Computed values

| Crystal | Symmetry | Functional | Remark | Result |
|---|---|---|---|---|
| C20H10Br2O5 | Cc | r2SCAN+rVV10 | - | C–H nearest-neighbor distance 1.07 angstrom; nearest-neighbour C–C distance 1.36 angstrom; C–O nearest-neighbor distance 1.36 angstrom; C–Br nearest-neighbor distance 1.87 angstrom |
| C11H10MoNO4Pt | P-1 | r2SCAN+rVV10 | - | EFG Vzz (N) -10.2 ×10²¹ V/m²; quadrupole asymmetry parameter for nitrogen 0.03; abs(CQ) for N 5.03 MHz; position of the highest-frequency peak in the nitrogen NQR spectrum 3.81 MHz; EFG Vzz (Mo) -10.4 ×10²¹ V/m²; quadrupole asymmetry parameter for molybdenum 0.97 |
| VAl2 | I41/amd | r2SCAN | - | E_f -0.25 eV atom⁻¹ |
| Ba2La3Se6 | C2/m | r2SCAN+rVV10 | - | barium 5d density of states at the Fermi energy per eV per barium atom 0.47; lanthanum 5d density of states at the Fermi energy per eV per lanthanum atom 0.67; lanthanum 4f density of states at the Fermi energy per eV per lanthanum atom 0.078; selenium 4p density of states at the Fermi energy per eV per selenium atom 0.039 |
| Ti5B2Sb | I4/mcm | r2SCAN | metallic, and in good metals electrons carry most of the heat | ratio of bulk to shear moduli (K/G) 1.91; longitudinal speed of sound 6.63 km/s; transverse speed of sound 3.68 km/s; average elastic wave velocity vm 4.10 km/s; θD 499 K; κ_min 1.3 W/(m·K) |
| Li4Co3Ti3Sn2O16 | Cm | r2SCAN+U | - | E_f -2.27 eV atom⁻¹ |
| PaNi2H6 | P6/mmm | r2SCAN | - | H 1s orbital occupancy per atom 1.1; occupied H 1s band centre relative to EF -6.68 eV |
| C4H12BN | P-1 | r2SCAN+rVV10 | - | shear modulus μ 6.0 GPa; Young's modulus of elasticity 15.4 GPa; Poisson's ratio ν 0.28; density 1.09 g/cm3; hydrostatic bulk modulus 11.0 GPa; elastic anisotropy index Aᵁ 1.8 |
| Ta7W | R-3m | r2SCAN | - | compression modulus 213 GPa |
| Sc2InAl | Pmmm | r2SCAN | - | reflectance at a wavelength of 450 nm 48 %; reflectance at a wavelength of 550 nm 48 %; reflectance at a wavelength of 633 nm 50 %; reflectance at a wavelength of 650 nm 50 % |
| Ag2PbRuBr8 | P2/m | r2SCAN+rVV10 | - | E_f -0.54 eV atom⁻¹ |
| Pd7Al2Sn | I4/mmm | r2SCAN | - | Pd 4d orbital occupancy per atom 9.4; occupied Pd 4d band centre relative to EF -3.03 eV; Al 3p orbital occupancy per atom 2.0; occupied Al 3p band centre relative to EF -3.41 eV; Sn 5s orbital occupancy per atom 1.4; occupied Sn 5s band centre relative to EF -7.81 eV |